At the LDA level, Ga4N3P in Cm shows a formation energy from the elements of -0.42 eV per atom.
According to r²SCAN, tetragonal Ga3 Nb1 Sc4 in No. 139 has a DOS near EF (about ±0.2 eV) of 0.913 states/eV per atom.
At the EAM (force field) level, PtCo2PdNi4 in P-4m2 shows a lowest optical phonon frequency at Γ (imaginary shown as negative) of 101.5 1/cm.
According to PBEsol, monoclinic ordered Mg₀.₅Zn₀.₅SnTe₂ in No. 10 has a cell volume per atom of 27.6 Å³ per atom.
According to LDA, rhombohedral Al1 Li1 S2 in No. 160 has a lowest optical phonon frequency at Γ (imaginary shown as negative) of 143.0 1/cm.
According to HSE06, cubic Co4 Fe8 Ge3 Pb1 in No. 215 has a cell volume per atom of 12.9 Å³ per atom.
At the rVV10 level, S2As2O9 in P21/c (at 1 GPa) shows a calculated direct gap Eg,dir of 4.074 eV.
According to PBEsol+SOC, cubic Co1 V1 in No. 221 has a magnetic moment per atom of 0.91 μB/atom.
At the PET-OMat-S (machine-learned potential) level, tetragonal Al2 Cr5 Ti1 in No. 115 shows a C44 of 66.72 GPa, a Poisson's ratio (Voigt–Reuss–Hill average) of 0.263, a longitudinal sound velocity vl (polycrystalline) of 6.362 km s⁻¹, a polycrystalline transverse sound velocity of 3.606 km s⁻¹ and a ΘD (elastic) of 509.6 K.
According to N12, YGeTaO6 in P312 has a ΘD (elastic) of 495.7 K.
At the r²SCAN level, Bi2TeO6 in Cmce (at 6 GPa) shows a cell volume per atom of 12.8 Å³ per atom.
At the HSE06+D3 level, C10H5ClSe3 in P-1 shows a me* of 2.96 m0.
According to r²SCAN, Zr3Ru3GeSi2 in P-62m has a ρ of 8.062 g/cc, an average nearest-neighbor distance ⟨dNN⟩ of 2.600 Å, a lattice parameter a of 6.664 Å, a unit-cell edge length c of 3.779 Å and a Zr-site bond length averaged over the 11 nearest neighbours of 2.904 Å.
According to optB88-vdW, rhombohedral ordered AlP₀.₅As₀.₅ in No. 166 has a cell volume per atom of 23.3 Å³ per atom.
According to HSE06, CsMnFeO6 in P-31m (on the lattice of CsMnOsO6) has a maximum local spin moment of 2.828 μ_B.
According to rev-vdW-DF2, trigonal Al5 Cu1 Ir1 Nb1 in No. 156 has a DOS near EF (about ±0.2 eV) of 0.466 states/eV per atom.